r2SCAN+rVV10 predicts that ZnNiF6 (space group R-3) has a magnetic moment of 0.00 μB/atom.
r2SCAN+U predicts that Ca2La8Cr5Ti5O30 (space group P-1) has a magnetic moment of 0.00 μB/atom.